First-principles data

Compound	Space group	Case	Method	Remark	Mean electron effective mass [electron masses]
C20H16Cl4Cu4P4	P-1	-	HSE06+D3(BJ)	doubtful	3.11
Sr5BiPO2	Cm	-	mBEEF	-	0.24
magnesium zirconium trioxide	P4mm	lattice parameters set to MgTiO3 values	MS2	-	0.40
O1-NiO2	P-3m1	+0.8% uniaxial strain along [1-100]	r2SCAN+D3(BJ)	doubtful	0.84
ZnInPTe	R3m	-	DFT-r2SCAN	-	0.09
C3H12AlN	R3m	ε_biax = +3.6% in the (11-20) plane, all other strains zero	DFT (LDA)	doubtful	1.92
ThZrTiO6	Cm	-1.6% uniaxial deformation along [100]	r2SCAN+rVV10	doubtful	3.68
ZnInPSe	R3m	-	BLYP	-	0.04
C10H8ClNO2S	P-1	-	HSE06+D3	doubtful	3.79
helium	Fm-3m	-	LDA+SOC	-	1.09
GeF4	C2/c	+3% biaxial strain in the (010) plane, other dimensions held	vdW-DF-cx	-	1.13
monoclinic CaGe2O5	-	shear strain of +1.8% between the [100] and [010] directions	DFT-r2SCAN	-	0.35